When the reaction Si-CH3 + H2 → Si-H + CH4 of one molecule with one Si-CH3 bond in hydrogenated amorphous silicon carbon nitride (SiCN:H) with 39 at.% H (model composition Si36N22C28H54) (one representative bond, d(Si–C) = 1.87 Å, attacked Si bound to 1 H + 3 C, leaving C to 3 H + 1 Si, angles to the bond at C = 105°, 113°, 114°) is calculated with r2SCAN+rVV10 (remark: not checked against measurements; the glass is a bond-switching model), the insertion energy of the intact molecule from the gas phase to a site beside the bond in the empty glass is -0.13 eV.

We ran r2SCAN+rVV10 on the reaction Si-C + H2O → Si-OH + H-C of one molecule with one Si-C bond in a-SiOCN containing 11 at.% H (Si40O40N18C10H14 cell) (at a single typical bond 1.86 Å long, where the attacked Si has 2 Si–O, 1 Si–N and 1 Si–C bonds and the leaving C has 2 C–H and 2 C–Si bonds, the reacting one at 109°, 110° and 112° to the others) (remark: not checked against measurements; the glass is a bond-switching model) and found that its insertion energy of the intact molecule from the gas phase to a site beside the bond in the empty glass is -0.80 eV.

When the reaction Si-O + H2O → Si-OH + H-O of one molecule with one Si-O bond in porous organosilicate glass (SiCOH) with a CH3:Si ratio of 2:3 (Si27C18O45H54 model) (for one representative 1.62 Å Si–O bond, attacked Si coordinated by 3 O and 1 C, leaving O by 2 Si, Si–O–Si angle 141°) is calculated with rev-vdW-DF2 on r2SCAN+rVV10 geometries (remark: not checked against measurements; the glass is a bond-switching model), the insertion energy of the intact molecule from the gas phase to a site beside the bond in the empty glass is -0.33 eV.

When the reaction Si-O + H2O → Si-OH + H-O of one molecule with one Si-O bond in regular-density glassy SiO2 (structure created by bond switching) (scission of a representative 1.6 Å bond, with 4 O around the attacked silicon and 2 Si subtending 156° at the leaving oxygen) is calculated with rev-vdW-DF2 on r2SCAN+rVV10 geometries (remark: not checked against measurements; the glass is a bond-switching model), the insertion energy of the intact molecule from the gas phase to a site beside the bond in the empty glass is -0.42 eV.

When the reaction B-N + H2O → B-OH + H-N of one molecule with one B-N bond in a-SiBCN containing 8 at.% H (Si28B24N54C8H10 cell) (one scissile bond of 1.45 Å picked for a low-energy TS, attacked B centre bearing 3 N, departing N bearing 1 H and 2 B at 104° and 118° to the scissile bond) is calculated with rev-vdW-DF2 on r2SCAN+rVV10 geometries (remark: not checked against measurements; the glass is a bond-switching model; other bonds change too; this glass's gap and easiest reactions may be those of defects), the insertion energy of the intact molecule from the gas phase to a site beside the bond in the empty glass is -1.05 eV.

When the reaction Si-O + H2 → Si-H + H-O of one molecule with one Si-O bond in amorphous phosphosilicate with a 1:8 phosphorus-to-silicon atom ratio (represented by Si32P4O74) (scission of a representative 1.63 Å bond, with 4 O around the attacked silicon and 2 Si subtending 130° at the leaving oxygen) is calculated with PBE0-D3(BJ) on r2SCAN+rVV10 geometries (remark: not checked against measurements; the glass is a bond-switching model), the insertion energy of the intact molecule from the gas phase to a site beside the bond in the empty glass is -0.14 eV.

We ran r2SCAN+rVV10 on the reaction Si-CH3 + H2O → Si-OH + CH4 of one molecule with one Si-CH3 bond in hydrogenated amorphous silicon carbide (SiC:H) with 42% H (modelled as Si40C44H60) (at one 1.88 Å bond picked as typical, with the attacked Si bonded to 4 C, and the leaving C to 3 H and 1 Si at angles of 106°, 108° and 120° to the bond) (remark: not checked against measurements; the glass is a bond-switching model) and found that its insertion energy of the intact molecule from the gas phase to a site beside the bond in the empty glass is -0.29 eV.

When the reaction Si-O + HF → Si-F + H-O of one molecule with one Si-O bond in Si28B6P4O75 model of BPSG with three B and two P for every 14 Si (scission of a representative 1.61 Å bond, with 4 O around the attacked silicon and 2 Si subtending 150° at the leaving oxygen) is calculated with PBE0-D3(BJ) on r2SCAN+rVV10 geometries (remark: not checked against measurements; the glass is a bond-switching model), the insertion energy of the intact molecule from the gas phase to a site beside the bond in the empty glass is -0.36 eV.

We ran r2SCAN+rVV10 on the reaction Si-F + HCl → Si-Cl + HF of one molecule with one Si-F bond in fluorinated silica glass (SiOF) at 7 at.% F (simulated as Si36F8O68) (one representative 1.57 Å bond, attacked Si coordinated by 1 F and 3 O, leaving F by 1 Si) (remark: not checked against measurements; the glass is a bond-switching model) and found that its insertion energy of the intact molecule from the gas phase to a site beside the bond in the empty glass is -0.42 eV.

When the reaction Si-N + H2O → Si-OH + H-N of one molecule with one Si-N bond in amorphous Si2N2O (at one 1.75 Å bond picked as typical, with the attacked Si bonded to 1 O and 3 N, and the leaving N to 3 Si at angles of 87° and 134° to the bond) is calculated with r2SCAN+rVV10 (remark: not checked against measurements; a learned potential made the glass; other bonds change too), the insertion energy of the intact molecule from the gas phase to a site beside the bond in the empty glass is 0.12 eV.

We ran PBE0-D3(BJ) on r2SCAN+rVV10 geometries on the reaction Si-O + H2O → Si-OH + H-O of one molecule with one Si-O bond in a-MgSiO3 (single reaction site chosen for low E_product, 1.71 Å bond, first shell of attacked Si: 4 O, of leaving O: 2 Si and 1 Mg, θ at O = 112° and 112° relative to the bond) (remark: not checked against measurements; a learned potential made the glass; other bonds change too; the search is unsure in glasses with a metal; counted from a lower form of the glass) and found that its insertion energy of the intact molecule from the gas phase to a site beside the bond in the empty glass is -0.48 eV.

When the reaction Si-H + H2S → Si-SH + H2 of one molecule with one Si-H bond in hydrogenated amorphous silicon nitride (SiN:H) with 20% H (modelled as Si44N62H26) (at one 1.48 Å bond picked as typical, with the attacked Si bonded to 1 H and 3 N, and the leaving H to 1 Si) is calculated with rev-vdW-DF2 on r2SCAN+rVV10 geometries (remark: not checked against measurements; the glass is a bond-switching model), the insertion energy of the intact molecule from the gas phase to a site beside the bond in the empty glass is 0.59 eV.

We ran r2SCAN on r2SCAN+rVV10 geometries on the reaction Zr-O + H2O → Zr-OH + H-O of one molecule with one Zr-O bond in amorphous ZrO2 (at one 2.05 Å bond picked as typical, with the attacked Zr bonded to 6 O, and the leaving O to 3 Zr at angles of 99° and 125° to the bond) (remark: not checked against measurements; a learned potential made the glass; other bonds change too; the search is unsure in glasses with a metal) and found that its insertion energy of the intact molecule from the gas phase to a site beside the bond in the empty glass is 1.17 eV.

We ran PBE0-D3(BJ) on r2SCAN+rVV10 geometries on the reaction Si-O + NH3 → Si-NH2 + H-O of one molecule with one Si-O bond in a-Al2SiO5 (at a representative 1.61 Å Si–O bond, attacked Si coordinated by 4 O, leaving O by 1 Si and 1 Al, Si–O–Al angle 150°) (remark: not checked against measurements; a learned potential made the glass; other bonds change too; the search is unsure in glasses with a metal) and found that its insertion energy of the intact molecule from the gas phase to a site beside the bond in the empty glass is 1.36 eV.

We ran rev-vdW-DF2 on r2SCAN+rVV10 geometries on the reaction Si-O + HF → Si-F + H-O of one molecule with one Si-O bond in a-SiO2 (1 OH per 6 Si, Si36O75H6 supercell) (one scissile bond of 1.61 Å selected for a low-lying transition state, with 4 O around the target Si and 2 Si around the leaving O, whose other bond is at 130° to it) (remark: not checked against measurements; the glass is a bond-switching model) and found that its insertion energy of the intact molecule from the gas phase to a site beside the bond in the empty glass is -0.42 eV.

When the reaction B-O + HF → B-F + H-O of one molecule with one B-O bond in borosilicate glass with four B to 15 Si (modelled as Si30B8O72) (at one 1.37 Å bond picked for a low transition state, with the attacked B bonded to 3 O, and the leaving O to 1 B and 1 Si at an angle of 124° to the bond) is calculated with r2SCAN on r2SCAN+rVV10 geometries (remark: not checked against measurements; the glass is a bond-switching model), the insertion energy of the intact molecule from the gas phase to a site beside the bond in the empty glass is -0.45 eV.

When the reaction Si-C + H2O → Si-OH + H-C of one molecule with one Si-C bond in hydrogen-free a-SiOC containing 9 at.% carbon (Si42C10O64 cell) (at a representative 1.87 Å Si–C bond, with the attacked Si coordinated by 2 O and 2 C, and the leaving C by 4 Si at 101°, 105° and 127° to that bond) is calculated with r2SCAN on r2SCAN+rVV10 geometries (remark: not checked against measurements; the glass is a bond-switching model), the insertion energy of the intact molecule from the gas phase to a site beside the bond in the empty glass is 0.23 eV.

When the reaction Ca-O + H2O → Ca-OH + H-O of one molecule with one Ca-O bond in a-CaMgSi2O6 (at one 2.45 Å bond picked for a low transition state and for a low product, with the attacked Ca bonded to 5 O, and the leaving O to 1 Si, 1 Mg and 1 Ca at angles of 98° and 137° to the bond) is calculated with r2SCAN on r2SCAN+rVV10 geometries (remark: not checked against measurements; a learned potential made the glass; other bonds change too; the search is unsure in glasses with a metal), the insertion energy of the intact molecule from the gas phase to a site beside the bond in the empty glass is -0.61 eV.